Relaxed structures from a DFT study of these cases:
- an O vacancy with added 2 F near the interface of monoclinic HfO2(001) on amorphous SiO2
- an O vacancy near the interface of monoclinic HfO2(001) on amorphous SiO2

They can include metastable forms and reference structures, such as a clean host or a free molecule. Learned potentials proposed many of the starting structures, and made any amorphous part.

A periodic cell (F2Hf50O177Si39), relaxed in r2SCAN:
268
Lattice="11.4649 0 0 0.1224 11.5557 0 0 0 26.6217" pbc="T T T"
O 0.524 4.058 0.029
O 10.485 1.814 0.076
O 2.878 8.621 0.073
O 7.934 8.848 0.105
O 3.439 11.296 0.071
O 1.16 6.713 0.186
O 6.114 4.144 0.263
O 2.765 2.271 0.484
O 9.659 5.268 0.543
O 0.584 9.293 0.485
O 7.444 0.242 0.59
O 5.457 7.005 0.714
Hf 5.668 11.396 0.672
Hf 3.552 6.767 0.939
Hf 9.991 9.005 0.958
Hf 0.77 2.213 1.197
Hf 7.731 4.483 1.19
Hf 9.111 0.777 1.375
Hf 4.706 3.175 1.361
Hf 2.398 10.078 1.532
Hf 0.135 5.564 1.569
O 3.606 4.886 1.74
Hf 6.817 7.977 1.654
O 1.184 0.295 1.755
O 8.292 2.68 1.766
O 5.845 9.717 1.869
O 10.635 7.342 1.981
O 5.464 1.431 2.338
O 7.738 6.15 2.42
O 10.122 10.678 2.374
O 0.913 3.75 2.522
O 3.281 8.339 2.55
O 10.806 1.73 2.716
O 8.609 8.653 2.698
O 6.283 4.008 2.781
O 1.674 6.254 2.817
O 3.848 10.951 2.76
O 3.534 2.833 3.209
O 10.339 5.104 3.223
O 8.127 0.545 3.252
O 1.238 9.718 3.254
O 5.866 7.559 3.456
Hf 0.331 11.544 3.636
Hf 7.129 2.282 3.65
Hf 2.617 4.6 3.688
Hf 9.495 6.956 3.683
Hf 4.828 9.336 3.729
Hf 3.963 1.037 4.012
Hf 10.867 3.336 4.129
Hf 6.309 5.672 4.134
Hf 1.768 7.917 4.118
Hf 8.662 10.29 4.071
O 1.931 0.77 4.394
O 6.649 10.005 4.436
O 8.855 3.017 4.463
O 4.316 5.353 4.473
O 11.225 7.536 4.549
O 5.857 1.301 5.006
O 10.542 10.535 5.024
O 1.312 3.617 5.085
O 8.21 5.911 5.062
O 3.645 8.234 5.147
O 11.146 1.45 5.32
O 6.594 3.762 5.345
O 8.948 8.377 5.336
O 4.367 10.711 5.333
O 2.068 6.063 5.421
O 3.587 2.037 5.892
O 10.502 4.36 5.936
O 1.357 8.959 5.906
O 8.273 11.293 5.893
O 5.945 6.599 5.993
Hf 1.583 1.722 6.278
Hf 8.488 4.02 6.289
Hf 10.845 8.597 6.325
Hf 6.274 10.948 6.275
Hf 3.93 6.34 6.372
Hf 9.901 0.386 6.69
Hf 5.31 2.733 6.692
Hf 7.688 7.34 6.732
Hf 3.099 9.634 6.735
Hf 0.777 5.038 6.784
O 2.136 11.43 7.031
O 8.976 2.209 7.11
O 6.724 9.128 7.091
O 4.41 4.54 7.167
O 11.323 6.84 7.222
O 6.193 1.03 7.633
O 10.878 10.251 7.628
O 1.659 3.329 7.704
O 8.563 5.635 7.681
O 3.995 7.937 7.764
O 0.09 1.271 7.937
O 7.022 3.575 7.928
O 4.774 10.498 7.92
O 9.335 8.17 7.991
O 2.455 5.887 8.064
O 8.797 0.036 8.492
O 4.29 2.433 8.54
O 2 9.279 8.499
O 11.146 4.683 8.594
O 6.628 6.999 8.574
Hf 7.917 1.829 8.88
Hf 5.662 8.783 8.924
Hf 1.077 11.095 8.866
Hf 3.366 4.22 9.015
Hf 10.224 6.504 9.053
Hf 4.686 0.58 9.267
Hf 7.122 5.157 9.269
Hf 0.161 2.884 9.353
Hf 9.365 9.776 9.355
Hf 2.486 7.538 9.469
O 2.691 0.243 9.661
O 7.379 9.464 9.763
O 9.628 2.4 9.862
O 5.133 4.914 9.926
O 0.531 7.058 9.913
O 6.572 0.825 10.234
O 11.238 10.126 10.19
O 2.013 3.198 10.302
O 8.953 5.275 10.258
O 4.447 7.726 10.422
O 0.452 0.99 10.533
O 7.303 3.293 10.49
O 5.121 10.23 10.495
O 2.852 5.615 10.694
O 9.691 7.907 10.655
O 4.294 1.611 11.058
F 6.859 6.349 11.089
O 2.072 8.838 11.088
O 8.941 10.957 11.113
O 11.228 3.877 11.241
Hf 2.291 1.223 11.521
Hf 9.196 3.643 11.541
Hf 7.037 10.47 11.59
Hf 4.717 5.958 11.728
Hf 11.505 8.248 11.682
Hf 6.102 2.209 11.758
Hf 10.725 11.543 11.813
Hf 3.804 9.489 11.881
Hf 1.52 4.608 12.038
O 2.986 11.161 12.362
O 4.96 3.856 12.469
O 7.56 8.819 12.487
O 1.37 6.875 12.571
Hf 8.247 7.048 12.72
O 10.966 9.841 12.693
O 7.179 0.686 12.85
O 9.614 1.667 12.772
O 2.507 2.902 12.85
O 7.58 3.091 13.004
O 3.874 7.789 13.018
O 0.664 0.674 13.135
O 9.262 4.979 13.088
O 5.435 10.518 13.062
F 6.151 6.287 13.217
O 10.384 7.102 13.196
O 3.232 5.434 13.287
Si 3.97 3.099 13.544
O 4.751 1.6 13.603
Si 8.222 1.726 13.613
O 0.394 4.786 13.648
Si 2.622 6.916 13.597
Si 10.519 5.6 13.956
Si 5.011 0.048 14.227
O 1.54 9.832 14.277
Si 0.805 11.316 14.459
O 8.236 7.035 14.653
O 10.753 11.08 15.042
O 3.856 3.537 15.052
O 2.186 7.403 15.082
O 3.909 11.025 15.067
O 8.171 1.706 15.237
O 6.125 0.244 15.371
O 10.352 5.411 15.57
Si 1.546 8.818 15.557
O 1.513 0.428 15.705
O 8.904 9.284 15.867
O 11.467 8.715 16.02
Si 8.325 7.767 16.061
Si 10.363 9.918 16.111
Si 6.869 1.398 16.207
Si 2.889 11.126 16.299
O 5.962 2.738 16.413
Si 4.574 3.591 16.486
O 6.841 7.78 16.649
O 2.423 9.606 16.685
O 4.774 5.16 16.793
Si 10.36 5.869 17.124
O 9.219 7.01 17.193
O 3.5 2.969 17.515
O 0.339 6.492 17.506
O 3.419 0.323 17.558
O 10.433 10.59 17.564
O 7.214 0.811 17.674
O 4.573 7.728 17.726
Si 6.06 8.372 17.908
O 6.287 9.96 17.854
Si 4.277 6.145 17.98
O 10.106 4.727 18.291
O 2.724 5.941 18.278
Si 3.077 1.682 18.382
O 1.507 1.66 18.744
Si 7.047 11.119 18.694
Si 1.289 6.41 18.805
Si 10.108 10.691 19.131
O 5.139 5.673 19.26
O 8.491 10.706 19.323
O 6.608 7.861 19.357
O 1.392 7.833 19.544
O 10.707 0.47 19.672
O 3.998 1.73 19.693
Si 10.778 4.461 19.777
O 0.677 5.33 19.836
O 10.778 9.438 19.918
O 5.989 11.408 19.877
Si 0.432 1.521 19.956
O 11.147 2.931 20.08
Si 6.191 6.512 20.141
O 7.472 5.588 20.403
Si 0.773 8.984 20.468
O 1.84 10.216 20.458
Si 4.856 0.804 20.692
O 9.841 4.898 21.023
O 1.264 1.074 21.296
O 5.88 1.739 21.503
O 3.735 0.007 21.587
Si 8.37 5.057 21.633
O 5.452 6.844 21.551
Si 2.248 11.278 21.63
O 5.227 4.204 21.971
O 0.613 8.494 22.01
O 7.76 3.627 22.166
Si 6.262 3.023 22.376
Si 5.021 5.688 22.593
O 8.322 6.183 22.817
O 1.757 10.605 23.046
O 3.521 5.813 23.104
Si 0.777 9.321 23.392
O 6.053 2.491 23.901
O 5.982 5.774 23.895
O 10.794 9.789 23.92
Si 7.357 6.568 24.077
O 10.115 0.67 24.299
O 1.656 4.701 24.333
O 7.063 8.13 24.3
O 11.232 2.951 24.388
O 8.283 10.362 24.462
O 3.525 1.393 24.561
Si 3.176 5.155 24.552
O 1.342 8.371 24.572
O 10.64 5.45 24.747
Si 9.809 10.729 24.771
Si 4.788 2.412 24.883
O 4.08 3.853 24.913
Si 0.295 4.334 25.045
Si 11.083 1.577 25.177
Si 7.261 9.406 25.292
O 8.085 5.995 25.421
O 1.116 1.029 25.64
O 3.432 6.193 25.705
O 5.932 10.204 25.696
Si 9.663 6.184 25.798
Si 2.748 1.061 25.951
O 10.116 7.698 25.987
Si 1.38 8.193 26.173
O 5.198 1.809 26.351
O 9.972 10.74 26.39

A periodic cell (F2Hf50O177Si39), relaxed in HSE06:
268
Lattice="11.4649 0 0 0.1224 11.5557 0 0 0 26.6217" pbc="T T T"
O 0.514 4.054 0.038
O 10.492 1.801 0.084
O 2.876 8.619 0.079
O 7.936 8.842 0.098
O 3.445 11.299 0.079
O 1.167 6.714 0.199
O 6.125 4.129 0.276
O 2.771 2.273 0.49
O 9.65 5.265 0.54
O 0.587 9.287 0.489
O 7.451 0.243 0.593
O 5.449 7.006 0.724
Hf 5.682 11.395 0.664
Hf 3.546 6.766 0.945
Hf 9.994 9.001 0.956
Hf 0.776 2.209 1.202
Hf 7.732 4.476 1.205
Hf 9.113 0.778 1.385
Hf 4.709 3.173 1.371
Hf 2.398 10.078 1.538
Hf 0.13 5.564 1.575
Hf 6.813 7.979 1.652
O 1.19 0.295 1.764
O 8.296 2.675 1.78
O 3.613 4.887 1.754
O 5.841 9.718 1.868
O 10.631 7.338 1.986
O 5.462 1.431 2.341
O 7.732 6.152 2.422
O 10.118 10.677 2.377
O 0.908 3.751 2.526
O 3.275 8.339 2.555
O 10.815 1.726 2.718
O 8.609 8.651 2.69
O 6.291 4.003 2.789
O 1.674 6.248 2.82
O 3.845 10.943 2.772
O 3.532 2.829 3.208
O 10.334 5.101 3.219
O 8.13 0.543 3.255
O 1.238 9.717 3.254
O 5.867 7.559 3.453
Hf 0.332 11.538 3.638
Hf 7.131 2.275 3.655
Hf 2.618 4.596 3.687
Hf 9.491 6.952 3.68
Hf 4.827 9.332 3.73
Hf 3.959 1.034 4.016
Hf 10.864 3.333 4.133
Hf 6.304 5.671 4.138
Hf 1.763 7.914 4.122
Hf 8.658 10.284 4.073
O 1.929 0.769 4.4
O 6.647 10.005 4.439
O 8.856 3.014 4.469
O 4.315 5.35 4.48
O 11.222 7.535 4.55
O 5.852 1.301 5.01
O 10.536 10.536 5.025
O 1.306 3.618 5.088
O 8.203 5.913 5.063
O 3.638 8.235 5.148
O 11.149 1.447 5.32
O 6.598 3.757 5.345
O 8.948 8.374 5.323
O 4.372 10.705 5.335
O 2.071 6.059 5.418
O 3.587 2.037 5.887
O 10.501 4.364 5.929
O 1.356 8.959 5.902
O 8.272 11.289 5.891
O 5.943 6.597 5.992
Hf 1.584 1.723 6.275
Hf 8.489 4.022 6.288
Hf 10.843 8.602 6.317
Hf 6.275 10.948 6.273
Hf 3.93 6.341 6.37
Hf 9.897 0.389 6.694
Hf 5.309 2.736 6.693
Hf 7.686 7.345 6.731
Hf 3.097 9.636 6.736
Hf 0.775 5.04 6.784
O 2.137 11.432 7.032
O 8.975 2.211 7.112
O 6.717 9.126 7.092
O 4.409 4.539 7.168
O 11.328 6.845 7.223
O 6.188 1.031 7.635
O 10.876 10.253 7.628
O 1.655 3.331 7.704
O 8.553 5.639 7.677
O 3.99 7.94 7.762
O 0.093 1.272 7.934
O 7.025 3.575 7.924
O 4.777 10.497 7.92
O 9.333 8.173 7.961
O 2.462 5.884 8.059
O 8.8 0.041 8.489
O 4.287 2.431 8.532
O 2 9.283 8.497
O 11.144 4.682 8.581
O 6.631 7.002 8.579
Hf 7.914 1.825 8.875
Hf 5.661 8.782 8.921
Hf 1.078 11.099 8.86
Hf 3.364 4.215 9.007
Hf 10.227 6.507 9.035
Hf 4.683 0.579 9.267
Hf 7.117 5.156 9.267
Hf 0.154 2.887 9.352
Hf 9.369 9.767 9.352
Hf 2.477 7.536 9.465
O 2.69 0.249 9.66
O 7.377 9.471 9.76
O 9.624 2.404 9.861
O 5.125 4.914 9.921
O 0.541 7.031 9.919
O 6.564 0.829 10.236
O 8.949 5.279 10.245
O 11.239 10.152 10.186
O 2.003 3.21 10.303
O 4.439 7.729 10.417
O 0.456 1.002 10.536
O 7.303 3.292 10.481
O 5.123 10.226 10.497
O 9.735 7.944 10.578
O 2.853 5.615 10.696
O 4.289 1.623 11.045
F 6.843 6.306 11.122
O 2.066 8.827 11.085
O 8.942 10.946 11.113
O 11.218 3.885 11.227
Hf 2.295 1.228 11.514
Hf 9.191 3.649 11.525
Hf 7.044 10.458 11.59
Hf 4.696 5.956 11.718
Hf 11.497 8.248 11.671
Hf 6.095 2.213 11.753
Hf 10.727 11.541 11.807
Hf 3.796 9.489 11.874
Hf 1.507 4.613 12.032
O 2.979 11.158 12.346
O 4.955 3.865 12.467
O 7.555 8.796 12.483
O 1.348 6.871 12.583
O 10.977 9.841 12.685
O 7.17 0.688 12.845
O 9.604 1.663 12.765
O 2.503 2.907 12.846
Hf 8.175 7.016 12.816
O 7.577 3.087 12.986
O 3.86 7.775 12.998
O 0.65 0.66 13.143
O 9.227 4.983 13.091
O 5.43 10.52 13.062
O 10.339 7.096 13.195
O 3.213 5.428 13.282
F 6.124 6.296 13.252
Si 3.964 3.112 13.538
O 4.749 1.613 13.582
Si 8.215 1.727 13.602
O 0.363 4.78 13.629
Si 2.612 6.912 13.591
Si 10.496 5.595 13.947
Si 5.01 0.065 14.213
O 1.541 9.825 14.281
Si 0.788 11.295 14.459
O 8.21 7.01 14.731
O 3.861 3.535 15.049
O 2.202 7.406 15.078
O 10.745 11.043 15.055
O 3.898 11.072 15.053
O 8.162 1.719 15.225
O 6.115 0.27 15.362
O 10.341 5.391 15.562
Si 1.57 8.818 15.562
O 1.486 0.412 15.708
O 8.934 9.241 15.923
Si 8.345 7.738 16.138
O 11.504 8.708 16.055
Si 10.387 9.894 16.144
Si 6.865 1.417 16.199
Si 2.882 11.14 16.287
O 5.965 2.759 16.415
Si 4.572 3.601 16.485
O 6.873 7.759 16.742
O 2.46 9.609 16.67
O 4.752 5.172 16.792
Si 10.381 5.815 17.124
O 9.253 6.963 17.238
O 3.507 2.974 17.517
O 0.369 6.42 17.487
O 3.396 0.338 17.551
O 10.456 10.574 17.589
O 7.208 0.823 17.662
O 4.577 7.739 17.738
O 6.292 9.971 17.863
Si 4.283 6.156 17.989
Si 6.055 8.389 17.952
O 10.131 4.672 18.287
O 2.741 5.956 18.331
Si 3.072 1.692 18.382
Si 7.05 11.139 18.691
O 1.507 1.686 18.753
Si 1.284 6.394 18.812
Si 10.111 10.705 19.147
O 5.169 5.68 19.246
O 8.495 10.735 19.318
O 6.572 7.905 19.418
O 1.328 7.83 19.525
O 10.71 0.488 19.667
O 3.993 1.724 19.691
Si 10.783 4.443 19.787
O 0.671 5.324 19.848
O 5.999 11.427 19.874
Si 0.442 1.522 19.968
O 10.76 9.466 19.964
O 11.164 2.928 20.13
Si 6.179 6.529 20.16
O 7.466 5.616 20.414
Si 0.754 8.976 20.479
O 1.843 10.186 20.462
Si 4.853 0.803 20.69
O 9.825 4.892 21.008
O 1.274 1.045 21.293
O 5.863 1.742 21.51
Si 8.363 5.059 21.629
O 5.416 6.838 21.556
Si 2.256 11.251 21.625
O 3.862 11.543 21.574
O 5.219 4.202 21.983
O 0.613 8.475 22.018
O 7.748 3.631 22.156
Si 6.255 3.023 22.379
Si 5.009 5.684 22.604
O 8.326 6.181 22.814
O 1.769 10.581 23.041
O 3.513 5.803 23.12
Si 0.782 9.308 23.393
O 6.052 2.487 23.902
O 5.985 5.787 23.89
O 10.804 9.787 23.916
Si 7.362 6.575 24.067
O 10.132 0.663 24.306
O 1.66 4.673 24.348
O 7.071 8.135 24.289
O 11.222 2.947 24.401
O 8.294 10.357 24.457
O 3.529 1.393 24.569
Si 3.174 5.142 24.564
O 1.342 8.368 24.581
O 10.649 5.448 24.754
Si 9.818 10.723 24.769
Si 4.791 2.409 24.887
O 4.089 3.85 24.918
Si 0.293 4.325 25.055
Si 11.089 1.573 25.188
Si 7.27 9.406 25.286
O 8.093 6.003 25.406
O 1.126 1.043 25.654
O 3.423 6.177 25.717
O 5.947 10.205 25.69
Si 9.664 6.18 25.796
Si 2.76 1.065 25.962
O 10.123 7.688 25.997
Si 1.38 8.19 26.18
O 5.194 1.805 26.354
O 9.975 10.728 26.386

A periodic cell (F2Hf50O177Si39, charge -1, net moment 1 μB), relaxed in HSE06:
268
Lattice="11.4649 0 0 0.1224 11.5557 0 0 0 26.6217" pbc="T T T"
O 0.502 4.051 0.033
O 10.489 1.794 0.078
O 2.86 8.616 0.071
O 7.923 8.835 0.087
O 3.44 11.297 0.067
O 1.147 6.709 0.181
O 6.124 4.128 0.268
O 2.759 2.272 0.478
O 9.64 5.264 0.528
O 0.573 9.286 0.483
O 7.444 0.239 0.586
O 5.426 7.006 0.728
Hf 5.674 11.394 0.672
Hf 3.522 6.764 0.956
Hf 9.98 9.001 0.954
Hf 0.768 2.209 1.203
Hf 7.727 4.473 1.206
Hf 9.103 0.779 1.387
Hf 4.708 3.172 1.372
Hf 2.392 10.079 1.533
Hf 0.119 5.563 1.573
Hf 6.8 7.972 1.65
O 3.607 4.878 1.739
O 1.184 0.296 1.751
O 8.294 2.674 1.771
O 5.837 9.716 1.858
O 10.618 7.335 1.97
O 5.458 1.426 2.332
O 7.724 6.15 2.414
O 10.11 10.675 2.363
O 0.901 3.751 2.52
O 3.271 8.343 2.542
O 10.808 1.725 2.711
O 8.6 8.651 2.678
O 6.285 3.997 2.783
O 1.682 6.253 2.786
O 3.843 10.946 2.758
O 8.125 0.546 3.249
O 3.531 2.83 3.2
O 10.329 5.103 3.211
O 1.233 9.721 3.24
O 5.865 7.563 3.45
Hf 0.327 11.542 3.638
Hf 7.126 2.277 3.663
Hf 2.61 4.597 3.683
Hf 9.481 6.956 3.678
Hf 4.823 9.336 3.729
Hf 3.953 1.034 4.019
Hf 10.857 3.334 4.139
Hf 6.299 5.67 4.143
Hf 1.758 7.915 4.116
Hf 8.65 10.284 4.073
O 1.923 0.772 4.386
O 6.64 10.012 4.426
O 8.849 3.017 4.462
O 4.309 5.351 4.46
O 11.215 7.543 4.527
O 5.848 1.306 5.003
O 10.531 10.541 5.012
O 1.304 3.621 5.079
O 8.2 5.917 5.053
O 3.631 8.241 5.129
O 11.145 1.452 5.311
O 6.595 3.76 5.342
O 8.94 8.379 5.305
O 4.369 10.712 5.323
O 2.062 6.063 5.381
O 3.582 2.037 5.88
O 10.494 4.361 5.921
O 1.35 8.96 5.883
O 8.268 11.29 5.882
O 5.935 6.591 5.985
Hf 1.578 1.729 6.28
Hf 8.481 4.026 6.295
Hf 10.835 8.605 6.309
Hf 6.269 10.951 6.277
Hf 3.916 6.34 6.362
Hf 9.892 0.394 6.699
Hf 5.298 2.742 6.707
Hf 7.673 7.352 6.734
Hf 3.089 9.64 6.732
Hf 0.776 5.042 6.785
O 2.134 11.441 7.016
O 8.972 2.216 7.105
O 6.705 9.129 7.072
O 4.4 4.539 7.152
O 11.313 6.843 7.192
O 6.188 1.031 7.63
O 10.873 10.254 7.611
O 1.649 3.326 7.697
O 8.539 5.642 7.668
O 3.986 7.944 7.729
O 0.089 1.271 7.926
O 7.022 3.576 7.926
O 9.325 8.18 7.932
O 4.77 10.503 7.913
O 2.451 5.889 8.004
O 8.798 0.047 8.478
O 4.288 2.435 8.536
O 1.992 9.302 8.469
O 11.153 4.688 8.57
O 6.63 7.013 8.579
Hf 7.915 1.83 8.883
Hf 5.64 8.789 8.929
Hf 1.083 11.103 8.857
Hf 3.361 4.234 9.024
Hf 10.22 6.517 9.023
Hf 4.696 0.582 9.277
Hf 7.109 5.165 9.282
Hf 9.364 9.761 9.346
Hf 0.165 2.892 9.36
Hf 2.472 7.534 9.454
O 2.701 0.249 9.65
O 7.373 9.472 9.744
O 9.629 2.393 9.861
O 5.115 4.918 9.882
O 0.509 7.078 9.88
O 6.584 0.835 10.231
O 8.974 5.264 10.224
O 11.235 10.164 10.169
O 2.021 3.193 10.301
O 4.393 7.801 10.368
O 0.471 1 10.53
O 7.307 3.296 10.488
O 9.722 7.961 10.539
O 5.143 10.251 10.498
O 2.74 5.707 10.595
O 4.311 1.617 11.059
F 6.881 6.251 11.136
O 2.045 8.838 11.069
O 8.945 10.939 11.104
O 11.237 3.872 11.217
Hf 2.313 1.204 11.519
Hf 9.216 3.659 11.517
Hf 7.049 10.439 11.588
Hf 4.644 5.862 11.739
Hf 11.485 8.245 11.657
Hf 6.118 2.211 11.772
Hf 10.735 11.537 11.793
Hf 3.799 9.44 11.851
Hf 1.58 4.611 12.01
O 3.002 11.131 12.338
O 7.567 8.774 12.47
O 5.026 3.794 12.594
O 1.336 6.904 12.585
O 10.985 9.845 12.681
O 9.634 1.622 12.785
O 7.179 0.67 12.853
O 2.524 2.865 12.851
Hf 8.114 6.977 12.852
O 7.63 3.065 12.982
O 3.844 7.798 13.046
O 0.669 0.643 13.133
O 9.231 4.983 13.093
O 5.452 10.466 13.069
O 10.33 7.097 13.171
O 3.167 5.427 13.307
F 6.186 6.241 13.312
O 4.732 1.528 13.62
Si 8.24 1.699 13.601
Si 3.972 3.027 13.568
O 0.378 4.779 13.597
Si 2.592 6.924 13.597
Si 10.522 5.603 13.915
Si 5.139 11.546 14.226
O 1.531 9.805 14.295
Si 0.797 11.282 14.447
O 8.243 7.036 14.769
O 3.813 3.468 15.075
O 2.169 7.386 15.1
O 3.925 10.966 15.083
O 10.755 11.049 15.063
O 8.16 1.694 15.228
O 6.124 0.216 15.376
O 10.372 5.407 15.544
Si 1.546 8.799 15.574
O 1.517 0.401 15.686
O 8.923 9.273 15.993
O 11.478 8.705 16.07
Si 6.86 1.385 16.191
Si 8.37 7.749 16.173
Si 10.389 9.914 16.16
Si 2.884 11.101 16.286
O 5.95 2.722 16.41
Si 4.557 3.565 16.485
O 2.421 9.591 16.698
O 4.741 5.14 16.78
O 6.902 7.735 16.79
Si 10.412 5.816 17.103
O 9.293 6.968 17.258
O 3.399 0.314 17.545
O 0.402 6.412 17.483
O 3.51 2.958 17.551
O 10.492 10.617 17.598
O 7.206 0.812 17.667
O 4.579 7.718 17.725
O 6.275 9.964 17.866
Si 4.293 6.133 17.975
Si 6.049 8.381 17.96
O 10.158 4.666 18.27
Si 3.07 1.659 18.383
O 2.759 5.935 18.359
Si 7.051 11.125 18.688
O 1.503 1.646 18.755
Si 1.301 6.391 18.815
O 5.196 5.663 19.224
Si 10.117 10.708 19.15
O 8.5 10.714 19.307
O 6.544 7.919 19.442
O 1.349 7.83 19.523
O 10.697 0.487 19.713
O 3.984 1.683 19.699
Si 10.791 4.443 19.775
O 0.669 5.338 19.86
O 6.014 11.408 19.889
Si 0.446 1.513 19.978
O 10.77 9.459 19.953
O 11.186 2.931 20.124
Si 6.172 6.526 20.158
O 7.466 5.627 20.414
Si 0.764 8.974 20.472
O 1.848 10.189 20.463
Si 4.859 0.781 20.697
O 9.818 4.877 20.994
O 1.287 1.046 21.303
O 5.865 1.735 21.507
O 5.391 6.823 21.546
Si 8.361 5.059 21.623
Si 2.262 11.247 21.632
O 3.872 11.524 21.591
O 5.204 4.191 21.978
O 0.616 8.473 22.01
O 7.738 3.634 22.15
Si 6.247 3.019 22.376
Si 4.996 5.672 22.601
O 8.328 6.181 22.808
O 1.768 10.575 23.042
O 3.503 5.798 23.122
Si 0.774 9.306 23.388
O 6.047 2.485 23.899
O 5.985 5.779 23.874
O 10.792 9.79 23.894
Si 7.357 6.575 24.058
O 10.121 0.661 24.298
O 1.652 4.665 24.346
O 7.055 8.134 24.279
O 11.212 2.943 24.396
O 8.284 10.35 24.443
O 3.524 1.395 24.562
Si 3.163 5.141 24.569
O 1.326 8.366 24.575
O 10.64 5.444 24.745
Si 9.808 10.719 24.759
Si 4.785 2.409 24.886
O 4.086 3.851 24.91
Si 0.283 4.321 25.052
Si 11.082 1.566 25.183
Si 7.258 9.405 25.281
O 8.087 6.004 25.394
O 1.12 1.031 25.632
O 3.411 6.177 25.717
O 5.938 10.209 25.682
Si 9.658 6.182 25.789
Si 2.751 1.062 25.954
O 10.112 7.691 25.98
Si 1.365 8.188 26.176
O 5.189 1.806 26.35
O 9.966 10.721 26.371
